DFT results

When indium suboxide (P63mc, no. 186) (in the unit cell of Sc2O) is calculated with MS-PBEl, the density of states within about 0.2 eV of the Fermi level is 0.297 states/eV per atom.
We ran LDA on TaRuPt4 intermetallic (F-43m, no. 216) (in the unit cell of TaRuNi4) and found that its density of states within about 0.2 eV of the Fermi level is 0.763 states/eV per atom.
When the magnesium cobalt germanide MgCoGe (P4/nmm, no. 129) (under biaxial strain of +1.5% in the (001) plane) is calculated with HSE06, the density of states within about 0.2 eV of the Fermi level is 0.312 states/eV per atom, the energy relative to the unstrained cell is 4.652 meV/atom and the mean in-plane stress, positive in tension is 3.151 GPa.
We ran WC on the zinc germanide Zn2Ge (Fm-3m, no. 225) and found that its density of states within about 0.2 eV of the Fermi level is 0.185 states/eV per atom, its mean Fermi velocity is 10.50 10⁵ m/s and its elastic constant C12 is 68.64 GPa.
When TiMoZnAl intermetallic (Pmmm, no. 47) is calculated with optB88-vdW, the density of states within about 0.2 eV of the Fermi level is 0.514 states/eV per atom and the mean Fermi velocity is 4.187 10⁵ m/s.
We ran LDA on LaScNi2 (Amm2) and found that its density of states within about 0.2 eV of the Fermi level is 0.754 states/eV per atom and its mean Fermi velocity is 3.348 10⁵ m/s.
We ran HSE06 on Pd2CuSn intermetallic (P4/mmm, no. 123) and found that its density of states within about 0.2 eV of the Fermi level is 0.361 states/eV per atom and its mean Fermi velocity is 7.136 10⁵ m/s.
We ran HSE06 on Ga2PSb (C2/m, no. 12) and found that its density of states within about 0.2 eV of the Fermi level is 0.368 states/eV per atom and its mean Fermi velocity is 10.00 10⁵ m/s.
When Ti4Fe (I4/m) (at 3 GPa) is calculated with r2SCAN-L, the density of states within about 0.2 eV of the Fermi level is 1.271 states/eV per atom.
We ran LDA on Si5CGe4 (R3m) (-3% uniaxial strain along [0001]) and found that its density of states within about 0.2 eV of the Fermi level is 0.078 states/eV per atom.
When SrMgGa2Al intermetallic (I-4m2, no. 119) is calculated with HSE12, the density of states within about 0.2 eV of the Fermi level is 0.204 states/eV per atom.
When NiAg3 (Pm-3m) is calculated with PBEsol (remark: doubtful), the density of states within about 0.2 eV of the Fermi level is 0.523 states/eV per atom and the mean Fermi velocity is 4.828 10⁵ m/s.
We ran WC on the scandium tungsten boride ScW2B6 (P6/mmm, no. 191) (remark: doubtful) and found that its density of states within about 0.2 eV of the Fermi level is 0.369 states/eV per atom.
When Cu2Al3 intermetallic (P-3m1, no. 164) (under +3.6% shear between [11-20] and [0001]) is calculated with PBEsol, the density of states within about 0.2 eV of the Fermi level is 0.260 states/eV per atom, the energy relative to the unstrained cell is 3.166 meV/atom and the shear stress is 1.769 GPa.
When Sc4As3S (Cmmm) (on the lattice of Sc4As3Se) is calculated with MS-B86bl, the density of states within about 0.2 eV of the Fermi level is 0.242 states/eV per atom.
We ran PBEsol on YPt2B2C (I4/mmm) and found that its density of states within about 0.2 eV of the Fermi level is 0.359 states/eV per atom, its shear modulus (Hill average) is 89.01 GPa, its Young's modulus (Hill average) is 235.6 GPa, its elastic constant C11 is 326.8 GPa, its elastic constant C12 is 193.7 GPa and its elastic constant C13 is 142.8 GPa.
When MoIr intermetallic (P4/mmm, no. 123) is calculated with optB88-vdW, the density of states within about 0.2 eV of the Fermi level is 0.536 states/eV per atom and the mean Fermi velocity is 7.259 10⁵ m/s.
When CMgSc2Sn (P4/mmm, no. 123) is calculated with PBEsol, the density of states within about 0.2 eV of the Fermi level is 0.147 states/eV per atom, the shear modulus (Hill average) is 82.06 GPa, the Young's modulus (Hill average) is 192.4 GPa, the elastic constant C11 is 226.1 GPa, the elastic constant C12 is 36.08 GPa and the elastic constant C13 is 43.90 GPa.
We ran BLYP on the tantalum niobium nitride TaNbN (P4/nmm, no. 129) and found that its density of states within about 0.2 eV of the Fermi level is 0.577 states/eV per atom.
When B19 IrW (Pmma, no. 51) is calculated with LDA, the density of states within about 0.2 eV of the Fermi level is 0.618 states/eV per atom and the mean Fermi velocity is 5.856 10⁵ m/s.
When the manganese aluminum silicide Mn4Al3Si (P4/mmm, no. 123) (under biaxial strain of +1.5% in the (001) plane) is calculated with LDA, the density of states within about 0.2 eV of the Fermi level is 0.959 states/eV per atom, the spin polarisation near the Fermi level is -58.47 % and the largest spin moment on one atom is 1.807 μB.
When the barium lanthanum tin germanide BaLaSn2Ge2 (P-3m1, no. 164) is calculated with PBEsol, the density of states within about 0.2 eV of the Fermi level is 0.497 states/eV per atom, the elastic constant C11 is 62.14 GPa, the elastic constant C12 is 66.96 GPa, the elastic constant C13 is 34.91 GPa, the elastic constant C33 is 59.64 GPa and the elastic constant C44 is 34.57 GPa.
When Hg3KNa2PSb (R3m, no. 160) is calculated with BEEF-vdW, the density of states within about 0.2 eV of the Fermi level is 0.537 states/eV per atom.
We ran r2SCAN+SOC on IrRh intermetallic (P-6m2, no. 187) and found that its density of states within about 0.2 eV of the Fermi level is 1.369 states/eV per atom.